Relaxed structures from a DFT study of interstitial H near the interface of Al2O3 on Al0.25Ga0.75N(0001)

They can include metastable forms and reference structures, such as a clean host or a free molecule. Learned potentials proposed many of the starting structures, and made any amorphous part.

A periodic cell (Al71Ga56H5N75O79, charge -1), relaxed in r2SCAN:
286
Lattice="11.4785 0 0 -0.4415 11.47 0 -0.3357 -0.4538 23.5157" pbc="T T T"
N 3.497 0.893 0.037
N 5.641 3.183 0.086
N 2.562 3.973 0.109
N 7.872 5.502 0.095
N 0.805 10.077 0.065
N 0.351 1.671 0.242
N 8.76 2.405 0.177
N 10.971 4.798 0.162
N 4.718 6.285 0.215
N 6.918 8.593 0.2
N 6.548 0.166 0.323
N 1.746 7.072 0.283
N 10.044 7.843 0.342
N 3.949 9.332 0.258
N 9.117 10.916 0.337
Al 5.184 1.461 0.721
Ga 2.185 2.173 0.713
Ga 7.388 3.726 0.717
Ga 10.501 3.003 0.784
Ga 4.336 4.45 0.754
Ga 1.27 5.233 0.791
Ga 9.588 6.004 0.84
Ga 6.545 6.757 0.783
Al 3.496 7.573 0.843
Ga 2.57 10.631 0.752
Ga 10.962 11.327 0.809
Al 8.295 0.723 0.884
Ga 0.366 8.343 0.854
Ga 8.665 9.092 0.907
Al 5.663 9.841 0.86
N 5.178 1.389 2.68
N 2.158 2.164 2.715
N 10.526 2.968 2.735
N 7.416 3.726 2.717
N 4.324 4.485 2.731
N 6.529 6.795 2.746
N 3.404 7.557 2.737
N 2.554 10.665 2.726
N 8.246 0.683 2.768
N 1.256 5.297 2.76
N 9.622 6.013 2.791
N 0.4 8.299 2.8
N 8.726 9.088 2.827
N 5.663 9.892 2.752
N 10.951 11.363 2.76
Al 6.506 0.183 3.341
Al 3.448 0.929 3.333
Ga 5.646 3.19 3.317
Ga 2.558 3.967 3.343
Ga 4.756 6.276 3.349
Ga 3.871 9.362 3.345
Ga 0.378 1.691 3.359
Ga 8.745 2.472 3.369
Ga 10.968 4.746 3.386
Ga 7.839 5.503 3.371
Al 1.691 7.037 3.373
Ga 10.075 7.808 3.389
Ga 6.951 8.576 3.407
Ga 0.815 10.11 3.396
Ga 9.167 10.889 3.396
N 6.525 0.174 5.246
N 3.41 0.89 5.258
N 0.316 1.715 5.323
N 8.788 2.47 5.329
N 5.649 3.21 5.284
N 2.548 3.971 5.304
N 7.815 5.542 5.327
N 4.798 6.31 5.314
N 1.669 7.03 5.277
N 10.038 7.836 5.342
N 3.842 9.382 5.302
N 0.83 10.12 5.348
N 10.934 4.702 5.352
N 6.99 8.558 5.363
N 9.174 10.834 5.353
Ga 8.287 0.675 5.93
Ga 5.178 1.426 5.902
Ga 2.103 2.186 5.945
Ga 7.417 3.729 5.92
Ga 4.324 4.502 5.89
Ga 9.611 6.022 5.924
Al 6.531 6.803 5.914
Ga 3.433 7.576 5.916
Ga 0.352 8.321 5.937
Al 8.736 9.081 5.933
Ga 5.634 9.864 5.915
Al 2.555 10.627 5.925
Ga -0.086 -0.088 5.961
Al 10.511 2.953 5.952
Ga 1.229 5.25 5.953
N 4.271 4.492 7.835
N 6.533 6.804 7.804
N 8.753 9.091 7.83
N 2.57 10.602 7.827
N -0.056 -0.058 7.922
N 8.285 0.7 7.89
N 5.161 1.441 7.856
N 2.06 2.222 7.927
N 10.5 2.899 7.865
N 7.439 3.695 7.877
N 1.254 5.221 7.931
N 9.619 6.007 7.868
N 3.434 7.619 7.872
N 0.35 8.309 7.888
N 5.585 9.871 7.866
Ga 5.627 3.231 8.442
Ga 4.758 6.294 8.419
Ga 6.962 8.614 8.445
Ga 6.501 0.188 8.505
Ga 3.397 0.916 8.513
Al 0.332 1.682 8.543
Al 8.749 2.443 8.464
Al 2.574 3.964 8.48
Ga 10.909 4.715 8.508
Ga 7.841 5.519 8.471
Ga 1.681 7.049 8.51
Ga 10.06 7.788 8.51
Al 3.857 9.374 8.475
Ga 0.811 10.088 8.536
Ga 9.196 10.877 8.499
N 8.771 2.461 10.348
N 4.764 6.273 10.34
N 5.597 3.267 10.38
N 2.651 3.975 10.39
N 7.809 5.532 10.42
N 6.933 8.694 10.38
N 3.853 9.411 10.373
N 9.211 10.874 10.441
N 6.455 0.201 10.467
N 3.364 0.884 10.483
N 0.299 1.674 10.492
N 10.874 4.691 10.479
N 1.692 7.026 10.483
N 10.062 7.754 10.456
N 0.852 10.038 10.498
Ga 7.399 3.71 10.919
Ga 1.233 5.196 10.892
Ga 5.118 1.511 11.038
Al 10.453 2.923 11.044
Al 4.377 4.557 10.994
Ga 6.5 6.86 10.964
Ga 3.491 7.594 10.98
Ga 8.744 9.1 11.004
Al 5.591 9.905 11.001
Ga 8.278 0.676 11.061
Ga 2.08 2.224 11.067
Al 2.55 10.596 11.119
Ga -0.064 -0.196 11.181
Ga 9.539 6.005 11.178
Ga 0.339 8.253 11.155
H 8.318 0.667 12.59
O 7.314 3.356 12.749
O 1.167 4.986 12.718
O 6.586 7.335 12.73
O 5.325 9.909 12.741
O 4.726 4.758 12.758
O 3.863 7.479 12.785
O 9.052 8.944 12.822
O 4.714 2.021 12.853
O 10.389 2.971 12.864
O 2.581 10.785 12.914
O 1.86 2.423 12.978
O 8.999 6.099 13.003
O 0.233 7.858 13.049
O -0.253 10.685 12.967
Al 5.669 3.38 13.637
Al 8.145 7.631 13.566
Al 8.739 2.842 13.741
Al 0.497 3.561 13.665
Al 5.314 8.291 13.709
Al 3.981 6.032 13.81
Al 0.839 6.362 13.794
Al 4.151 10.732 13.849
Al 3.293 2.163 13.998
Al 10.558 9.174 13.958
Al 1.106 11.157 14.185
O 8.629 1.264 14.589
O -0.367 5.327 14.583
O 2.406 6.153 14.664
O 5.501 0.412 14.84
Al 9.339 5.696 14.794
O 6.951 8.562 14.753
O 4.125 3.524 14.86
O 5.095 6.771 14.922
O 4.24 9.305 14.881
O 3.051 0.698 15.011
O 0.368 0.816 14.974
O 9.014 3.944 15.04
O 9.611 7.603 14.97
O 6.667 2.917 15.089
O 0.725 9.65 15.117
O 9.442 10.193 15.106
Al 10.114 0.451 15.227
O 0.862 3.344 15.386
Al 7.008 1.09 15.452
O 7.526 5.862 15.484
Al 7.977 9.55 15.852
Al 6.502 7.229 16.016
Al 7.495 4.149 16.161
Al -0.104 4.728 16.329
Al 4.463 0.763 16.397
Al 2.354 6.349 16.44
O 7.238 11.013 16.425
Al 0.523 1.895 16.509
Al 4.329 3.862 16.605
Al 4.021 9.039 16.578
O 10.241 1.331 16.717
O 2.513 8.098 16.714
O 9.738 5.696 16.783
O 0.722 6.161 16.845
Al 0.981 9.113 16.771
Al 9.648 7.481 16.895
O 7.977 8.158 16.963
O 6.133 1.35 17.055
O 3.81 2.278 17.201
O 5.926 4.483 17.18
O 5.304 7.948 17.232
O 3.244 5.104 17.316
O 10.789 8.794 17.283
O 3.936 10.664 17.322
O -0.181 3.398 17.546
O 8.475 3.715 17.655
O 1.413 1.136 17.811
Al 7.149 0.306 17.957
Al 9.613 2.4 17.952
O 1.56 9.76 18.356
Al 9.079 5.269 18.527
O 8.493 1.112 18.657
O 9.707 7.147 18.835
Al 1.498 -0.11 19.044
Al 3.496 2.285 18.96
Al 5.938 4.606 18.998
Al 5.05 7.591 18.959
Al 10.248 9.193 18.972
O 5.871 10.738 19.12
O 8.648 10.015 19.217
O -0.663 10.9 19.174
O 2.159 3.493 19.25
Al 2.918 5.19 19.303
O 4.653 5.92 19.309
O 3.725 8.729 19.277
Al 4.042 10.585 19.273
Al 0.277 3.398 19.351
O 10.631 4.882 19.397
O 1.676 6.532 19.353
O 3.347 0.556 19.451
O 10.564 2.077 19.485
O 4.964 3.219 19.486
Al 1.93 8.345 19.539
Al 9.855 0.399 19.57
O 7.549 5.163 19.565
Al -0.202 6.566 19.681
O 6.474 8.034 19.821
Al 7.076 9.631 19.75
O 0.102 8.402 19.948
O 1.166 10.94 20.934
O 6.824 2.005 21.228
O 0.543 3.746 21.166
O 3.067 4.94 21.175
O 3.91 10.546 21.192
O 9.334 0.526 21.308
O 3.719 2.222 21.381
O 10.766 6.302 21.446
O 2.035 8.467 21.374
Al 3.032 0.491 21.549
Al 5.37 2.878 21.465
O 8.966 3.804 21.492
O 5.831 4.701 21.468
Al 7.609 5.066 21.519
O 7.218 9.689 21.52
O 7.994 6.859 21.619
O 4.801 7.548 21.611
O 10.006 9.181 21.627
Al 0.474 9.446 21.617
H 1.593 1.684 21.66
Al 2.228 3.322 21.695
Al 8.42 2.056 21.796
Al 10.599 4.514 21.786
Al 6.594 7.998 21.765
Al 4.447 5.784 21.854
Al 3.639 8.929 21.897
Al 9.6 7.467 22.03
Al 8.749 10.392 22.031
H 0.071 1.22 22.735
H 6.235 -0.306 22.812
H 1.392 6.643 22.776

A periodic cell (Al71Ga56H5N75O79, charge -1), relaxed in r2SCAN:
286
Lattice="11.4785 0 0 -0.4415 11.47 0 -0.3357 -0.4538 23.5157" pbc="T T T"
N 3.497 0.9 0.027
N 8.712 2.392 0.148
N 5.571 3.188 0.064
N 2.529 4.012 0.128
N 10.939 4.791 0.118
N 7.836 5.484 0.082
N 4.703 6.303 0.216
N 6.912 8.59 0.187
N 3.929 9.335 0.245
N 0.809 10.107 0.157
N 6.53 0.162 0.312
N 0.366 1.733 0.269
N 1.724 7.084 0.273
N 10.038 7.826 0.314
N 9.128 10.909 0.335
Al 5.178 1.464 0.731
Ga 2.191 2.195 0.741
Ga 7.344 3.713 0.694
Ga 10.457 3.014 0.761
Ga 4.319 4.476 0.771
Ga 1.209 5.258 0.799
Ga 9.562 5.996 0.81
Ga 6.537 6.763 0.776
Al 3.473 7.584 0.841
Ga 0.345 8.358 0.846
Al 5.654 9.834 0.842
Ga 2.571 10.635 0.78
Ga 10.953 11.371 0.808
Al 8.29 0.697 0.854
Ga 8.67 9.097 0.87
N 8.234 0.679 2.749
N 5.169 1.394 2.68
N 2.156 2.175 2.721
N 10.502 2.975 2.72
N 7.392 3.724 2.699
N 4.308 4.495 2.736
N 6.516 6.798 2.739
N 3.386 7.564 2.734
N 5.652 9.891 2.739
N 2.554 10.676 2.743
N 1.23 5.306 2.759
N 9.604 6.012 2.77
N 0.384 8.305 2.798
N 8.72 9.088 2.804
N 10.942 11.381 2.773
Al 6.5 0.181 3.33
Al 3.442 0.936 3.345
Ga 5.631 3.195 3.318
Ga 2.541 3.982 3.346
Ga 4.745 6.289 3.347
Ga 3.865 9.366 3.347
Ga 0.359 1.703 3.354
Ga 8.725 2.467 3.351
Ga 10.941 4.748 3.381
Ga 7.824 5.501 3.354
Al 1.672 7.048 3.372
Ga 10.06 7.808 3.374
Ga 6.949 8.581 3.391
Ga 0.8 10.119 3.388
Ga 9.159 10.889 3.379
N 6.517 0.176 5.237
N 3.403 0.897 5.263
N 0.309 1.724 5.319
N 8.778 2.472 5.317
N 5.64 3.213 5.282
N 2.538 3.979 5.302
N 10.923 4.705 5.345
N 7.806 5.543 5.314
N 4.79 6.315 5.31
N 1.66 7.034 5.274
N 10.028 7.837 5.332
N 3.837 9.385 5.302
N 0.823 10.125 5.343
N 9.165 10.835 5.343
N 6.985 8.561 5.351
Ga 11.384 -0.084 5.949
Ga 8.281 0.675 5.92
Ga 5.175 1.427 5.899
Ga 2.094 2.192 5.942
Al 10.5 2.956 5.945
Ga 7.411 3.731 5.912
Ga 4.316 4.507 5.885
Ga 1.217 5.255 5.948
Ga 9.601 6.026 5.915
Al 6.526 6.806 5.902
Ga 3.424 7.58 5.911
Ga 0.341 8.327 5.928
Al 8.729 9.084 5.923
Ga 5.631 9.865 5.909
Al 2.547 10.63 5.921
N 4.269 4.493 7.828
N 6.531 6.806 7.792
N 8.749 9.094 7.822
N 2.566 10.603 7.823
N -0.061 -0.054 7.914
N 8.282 0.702 7.883
N 5.16 1.441 7.852
N 2.057 2.225 7.923
N 10.496 2.902 7.858
N 7.437 3.696 7.869
N 1.25 5.223 7.926
N 9.616 6.009 7.86
N 3.43 7.621 7.865
N 0.345 8.312 7.88
N 5.583 9.873 7.86
Ga 5.626 3.233 8.433
Ga 4.756 6.297 8.408
Ga 6.96 8.615 8.437
Ga 6.501 0.188 8.5
Ga 3.394 0.918 8.506
Al 0.329 1.684 8.536
Al 8.747 2.444 8.457
Al 2.572 3.967 8.473
Ga 10.905 4.717 8.501
Ga 7.838 5.521 8.461
Ga 1.677 7.052 8.501
Ga 10.055 7.79 8.501
Al 3.854 9.374 8.467
Ga 0.805 10.092 8.528
Ga 9.193 10.879 8.494
N 8.777 2.462 10.341
N 4.765 6.276 10.327
N 5.601 3.266 10.37
N 2.654 3.975 10.382
N 7.811 5.532 10.41
N 10.06 7.754 10.447
N 6.934 8.692 10.372
N 3.853 9.408 10.365
N 9.211 10.876 10.441
N 6.459 0.2 10.465
N 3.366 0.884 10.477
N 0.303 1.675 10.485
N 10.877 4.693 10.474
N 1.692 7.028 10.474
N 0.848 10.04 10.493
Ga 7.404 3.71 10.908
Ga 1.238 5.199 10.88
Ga 5.121 1.51 11.028
Al 10.46 2.925 11.036
Al 4.382 4.559 10.98
Ga 6.5 6.858 10.956
Ga 3.493 7.592 10.974
Ga 8.743 9.099 10.998
Al 5.592 9.901 10.991
Ga 8.28 0.679 11.059
Ga 2.083 2.225 11.06
Ga 0.337 8.253 11.141
Al 2.55 10.593 11.106
Ga -0.064 -0.192 11.18
Ga 9.539 6.005 11.171
H 8.321 0.688 12.592
O 7.333 3.349 12.737
O 4.748 4.765 12.736
O 1.193 4.995 12.71
O 6.59 7.325 12.722
O 5.326 9.893 12.729
O 4.726 2.023 12.843
O 3.862 7.462 12.779
O 9.055 8.941 12.815
O 10.413 2.97 12.858
O 2.583 10.769 12.901
O 1.87 2.425 12.974
O 9.006 6.092 12.996
O 0.234 7.866 13.038
O -0.253 10.707 12.977
Al 5.688 3.385 13.615
Al 8.149 7.624 13.56
Al 8.763 2.833 13.726
Al 0.517 3.575 13.66
Al 5.315 8.277 13.701
Al 3.981 6.014 13.809
Al 0.85 6.372 13.778
Al 4.158 10.724 13.836
Al 3.309 2.168 13.986
Al 10.559 9.168 13.952
Al 1.134 11.137 14.176
O 8.686 1.272 14.613
O -0.347 5.328 14.57
O 2.401 6.17 14.67
O 6.952 8.552 14.744
O 5.543 0.394 14.806
O 4.132 3.561 14.818
Al 9.345 5.691 14.793
O 5.094 6.763 14.919
O 4.229 9.292 14.866
O 3.097 0.681 14.984
O 0.439 0.796 15.031
O 9.02 3.938 15.021
O 9.599 7.596 14.965
O 6.672 2.903 15.075
O 0.734 9.639 15.116
O 9.459 10.187 15.096
Al 10.167 0.434 15.242
Al 7.042 1.076 15.432
O 0.888 3.345 15.383
O 7.516 5.847 15.487
Al 7.996 9.528 15.839
Al 6.501 7.225 16.017
Al 7.499 4.136 16.152
Al -0.107 4.732 16.318
Al 4.517 0.748 16.355
Al 2.347 6.358 16.446
O 7.254 10.996 16.392
Al 0.565 1.918 16.535
Al 4.349 3.878 16.563
Al 4.012 9.025 16.562
O 9.752 5.665 16.743
O 2.489 8.11 16.735
O 10.325 1.263 16.763
Al 0.957 9.124 16.785
O 0.729 6.133 16.897
Al 9.628 7.448 16.917
O 6.15 1.331 17.032
O 7.961 8.137 16.954
O 3.819 2.279 17.095
O 5.933 4.438 17.195
O 5.29 7.944 17.232
O 3.275 5.117 17.284
O 10.748 8.801 17.262
O 3.969 10.656 17.293
O -0.197 3.388 17.516
O 8.489 3.699 17.631
Al 7.163 0.273 17.924
Al 9.618 2.382 17.921
O 1.522 1.325 17.976
O 1.557 9.847 18.341
Al 9.068 5.228 18.538
O 8.487 1.122 18.594
Al 3.28 2.25 18.781
O 9.657 7.019 18.799
Al 5.883 4.567 19.014
Al 5.052 7.617 18.971
Al 10.274 9.23 18.965
Al 1.531 -0.061 19.109
O 8.67 10.036 19.123
O 5.913 10.722 19.113
O 2.106 3.588 19.2
Al 4.097 10.585 19.225
O -0.628 10.926 19.244
Al 0.284 3.347 19.316
Al 2.948 5.213 19.257
O 4.662 5.939 19.299
O 3.709 8.751 19.291
O 3.471 0.569 19.437
O 10.646 4.804 19.438
O 1.731 6.539 19.376
O 10.557 2.057 19.455
O 4.763 3.241 19.499
Al 1.883 8.379 19.547
Al 9.821 0.405 19.551
O 7.514 5.09 19.562
Al -0.19 6.533 19.629
O 0.095 8.314 19.741
O 6.477 8.067 19.832
Al 7.141 9.651 19.785
O 1.674 -0.237 20.977
O 9.108 0.537 21.2
O 6.657 2.035 21.21
O 0.541 3.502 21.212
O 3.049 5.03 21.186
O 4.004 10.546 21.202
O 1.92 8.718 21.349
O 3.422 2.235 21.44
Al 5.191 2.901 21.408
O 5.769 4.697 21.444
O 10.805 6.212 21.416
Al 3.237 0.415 21.549
O 8.913 3.75 21.468
Al 7.567 5.026 21.503
O 10.029 9.003 21.504
O 7.378 9.655 21.53
O 7.982 6.8 21.606
O 4.783 7.583 21.598
Al 10.579 4.423 21.713
Al 8.275 2.027 21.756
Al 2.227 3.558 21.761
Al 6.637 8.018 21.758
Al 0.332 9.8 21.75
Al 4.454 5.838 21.863
Al 3.591 8.939 21.88
Al 9.619 7.368 21.99
Al 8.981 10.425 22.008
H 11.058 -0.408 22.051
H 6.228 -0.314 22.802
H 0.011 1.198 22.766
H 1.339 6.663 22.768

A periodic cell (Al71Ga56H5N75O79, charge -1), relaxed in r2SCAN:
286
Lattice="11.4785 0 0 -0.4415 11.47 0 -0.3357 -0.4538 23.5157" pbc="T T T"
N 3.501 0.89 0.013
N 5.577 3.187 0.042
N 2.529 4.001 0.122
N 7.824 5.523 0.1
N 0.797 10.08 0.064
N 8.693 2.408 0.218
N 10.952 4.826 0.204
N 4.698 6.298 0.223
N 6.903 8.604 0.205
N 6.531 0.165 0.326
N 0.401 1.635 0.264
N 1.733 7.083 0.287
N 10.03 7.846 0.339
N 3.938 9.336 0.264
N 9.108 10.922 0.342
Al 5.18 1.464 0.725
Ga 2.197 2.177 0.737
Ga 10.489 2.983 0.678
Ga 7.353 3.73 0.686
Ga 4.32 4.466 0.77
Ga 1.225 5.26 0.825
Ga 9.555 6.008 0.832
Ga 6.529 6.773 0.799
Ga 2.554 10.631 0.756
Ga 10.954 11.318 0.825
Al 8.277 0.73 0.888
Al 3.476 7.582 0.854
Ga 0.345 8.346 0.853
Ga 8.658 9.095 0.903
Al 5.654 9.847 0.869
N 5.167 1.396 2.677
N 2.158 2.172 2.717
N 10.517 2.965 2.7
N 7.387 3.734 2.705
N 4.31 4.492 2.734
N 3.387 7.565 2.743
N 2.543 10.673 2.725
N 8.232 0.678 2.774
N 1.243 5.305 2.779
N 9.601 6.018 2.791
N 6.508 6.807 2.758
N 0.387 8.304 2.801
N 8.714 9.09 2.826
N 5.649 9.898 2.758
N 10.941 11.361 2.77
Al 6.497 0.189 3.344
Al 3.441 0.933 3.34
Ga 0.356 1.701 3.344
Ga 8.739 2.481 3.334
Ga 5.636 3.196 3.322
Ga 3.859 9.369 3.35
Ga 2.545 3.975 3.352
Ga 10.942 4.735 3.367
Ga 7.82 5.505 3.365
Ga 4.741 6.286 3.357
Al 1.674 7.045 3.383
Ga 10.06 7.807 3.388
Ga 6.942 8.585 3.411
Ga 0.802 10.112 3.401
Ga 9.154 10.891 3.397
N 6.514 0.179 5.247
N 3.402 0.893 5.26
N 0.31 1.718 5.315
N 8.78 2.475 5.312
N 5.638 3.213 5.286
N 2.54 3.975 5.307
N 10.923 4.704 5.342
N 7.803 5.545 5.324
N 4.787 6.314 5.318
N 1.659 7.036 5.283
N 10.029 7.84 5.343
N 3.834 9.386 5.305
N 6.983 8.563 5.366
N 0.823 10.123 5.351
N 9.166 10.836 5.354
Ga 8.281 0.683 5.92
Ga 5.17 1.429 5.903
Ga 2.092 2.188 5.942
Al 10.5 2.955 5.94
Ga 7.413 3.73 5.912
Ga 4.315 4.505 5.892
Ga 1.215 5.252 5.948
Ga 9.602 6.022 5.915
Al 6.524 6.806 5.911
Ga 3.423 7.581 5.918
Ga 0.341 8.325 5.939
Al 8.729 9.085 5.933
Ga 5.627 9.869 5.915
Al 2.547 10.63 5.927
Ga 11.385 -0.083 5.957
N 4.267 4.494 7.835
N 6.529 6.806 7.801
N 8.75 9.094 7.831
N 2.564 10.604 7.828
N -0.061 -0.055 7.919
N 8.282 0.703 7.884
N 5.156 1.443 7.855
N 2.055 2.224 7.924
N 10.495 2.9 7.857
N 7.436 3.696 7.871
N 1.249 5.223 7.928
N 9.615 6.009 7.863
N 3.429 7.622 7.873
N 0.344 8.313 7.889
N 5.581 9.874 7.866
Ga 5.626 3.234 8.437
Ga 4.755 6.296 8.414
Ga 6.959 8.616 8.44
Ga 6.499 0.191 8.499
Ga 3.392 0.919 8.509
Al 0.327 1.685 8.538
Al 8.746 2.445 8.459
Al 2.57 3.966 8.476
Ga 10.903 4.715 8.501
Ga 7.838 5.52 8.464
Ga 1.676 7.05 8.506
Ga 10.054 7.788 8.506
Al 3.853 9.377 8.472
Ga 0.805 10.092 8.535
Ga 9.191 10.881 8.497
N 8.773 2.462 10.344
N 4.765 6.275 10.333
N 5.6 3.267 10.374
N 2.652 3.976 10.385
N 7.81 5.532 10.414
N 6.934 8.694 10.375
N 3.853 9.413 10.368
N 9.211 10.877 10.444
N 6.456 0.203 10.461
N 3.363 0.886 10.479
N 0.298 1.676 10.488
N 10.873 4.691 10.475
N 1.692 7.027 10.48
N 10.06 7.753 10.453
N 0.849 10.04 10.5
Ga 7.402 3.71 10.913
Ga 1.233 5.196 10.884
Ga 5.119 1.511 11.027
Al 10.454 2.924 11.042
Al 4.38 4.558 10.983
Ga 6.502 6.86 10.957
Ga 3.494 7.596 10.971
Ga 8.745 9.101 11
Al 5.594 9.905 10.989
Ga 8.277 0.679 11.06
Ga 2.079 2.226 11.061
Ga 0.337 8.253 11.147
Al 2.55 10.596 11.112
Ga -0.064 -0.191 11.182
Ga 9.539 6.003 11.174
H 8.307 0.677 12.592
O 7.328 3.355 12.743
O 4.741 4.76 12.744
O 1.167 4.986 12.71
O 6.602 7.332 12.722
O 5.342 9.906 12.729
O 4.723 2.019 12.843
O 3.883 7.483 12.77
O 9.065 8.948 12.819
O 10.398 2.967 12.864
O 2.591 10.781 12.908
O 1.863 2.42 12.973
O 9.004 6.093 13.004
O 0.235 7.864 13.045
O -0.246 10.704 12.978
Al 5.683 3.377 13.624
Al 8.161 7.631 13.557
Al 8.75 2.838 13.743
Al 0.504 3.565 13.665
Al 5.332 8.289 13.697
Al 3.995 6.035 13.791
Al 0.833 6.361 13.784
Al 4.168 10.729 13.831
Al 3.302 2.164 13.983
Al 10.57 9.175 13.953
Al 1.132 11.151 14.183
O 8.671 1.262 14.602
O -0.367 5.313 14.572
O 2.413 6.172 14.632
O 6.968 8.554 14.747
O 5.53 0.402 14.816
O 4.135 3.529 14.834
Al 9.336 5.687 14.801
O 5.105 6.77 14.912
O 4.25 9.301 14.862
O 3.081 0.695 14.999
O 0.42 0.804 15.019
O 9.02 3.935 15.048
O 9.618 7.594 14.97
O 6.683 2.901 15.075
O 0.746 9.648 15.118
O 9.468 10.186 15.11
Al 10.155 0.441 15.241
Al 7.035 1.076 15.435
O 0.892 3.346 15.383
O 7.521 5.84 15.501
Al 8.001 9.536 15.847
Al 6.517 7.225 16.009
Al 7.492 4.127 16.174
Al -0.101 4.735 16.323
Al 4.498 0.762 16.364
Al 2.358 6.369 16.4
O 7.251 10.998 16.403
Al 0.555 1.913 16.533
Al 4.324 3.867 16.573
Al 4.034 9.035 16.555
O 10.295 1.292 16.747
O 2.519 8.113 16.717
O 9.746 5.69 16.787
O 0.729 6.176 16.807
Al 0.988 9.118 16.776
Al 9.665 7.47 16.903
O 6.148 1.336 17.036
O 7.991 8.144 16.958
O 3.819 2.275 17.156
O 5.913 4.422 17.193
O 5.316 7.951 17.213
O 3.253 5.127 17.263
O 10.804 8.79 17.292
O 3.945 10.663 17.293
O -0.183 3.392 17.518
O 8.482 3.701 17.66
Al 7.164 0.289 17.934
O 1.481 1.257 17.932
Al 9.619 2.386 17.943
O 1.564 9.797 18.369
Al 9.07 5.258 18.541
O 8.5 1.102 18.625
O 9.723 7.141 18.85
Al 3.364 2.259 18.873
Al 5.061 7.584 18.935
Al 5.893 4.566 19.011
Al 10.249 9.176 18.981
Al 1.497 -0.087 19.085
O 5.885 10.725 19.094
O 2.146 3.579 19.169
Al 2.91 5.236 19.235
O 8.652 9.993 19.171
Al 4.07 10.566 19.215
O -0.651 10.895 19.198
Al 0.287 3.393 19.318
O 4.635 5.917 19.266
O 1.67 6.561 19.338
O 3.73 8.726 19.254
O 10.658 4.864 19.37
O 3.4 0.533 19.465
O 10.567 2.07 19.469
O 4.872 3.173 19.541
O 7.486 5.217 19.502
Al 1.927 8.359 19.53
Al 9.84 0.387 19.57
Al -0.206 6.543 19.726
Al 7.089 9.624 19.743
O 6.463 8.036 19.817
O 0.107 8.415 19.967
O 1.582 -0.346 21.015
O 0.608 3.639 21.158
O 3.05 5.058 21.161
O 3.973 10.53 21.19
O 9.25 0.452 21.254
O 6.858 2.087 21.281
O 2.037 8.583 21.349
O 3.43 2.216 21.405
Al 5.324 2.86 21.441
O 8.843 3.966 21.416
O 5.779 4.72 21.431
Al 3.177 0.388 21.542
Al 7.545 5.134 21.481
O 10.779 6.217 21.461
O 7.2 9.687 21.514
O 7.986 6.893 21.612
O 4.799 7.565 21.609
O 10.002 9.169 21.631
Al 0.452 9.514 21.621
Al 8.541 2.132 21.812
Al 2.262 3.572 21.75
Al 10.551 4.285 21.825
Al 6.593 8.018 21.771
Al 4.452 5.824 21.874
Al 3.651 8.928 21.913
Al 9.629 7.419 22.021
Al 8.731 10.375 22.036
H 10.253 2.433 22.14
H 6.244 -0.303 22.817
H 0.015 1.191 22.758
H 1.348 6.635 22.782
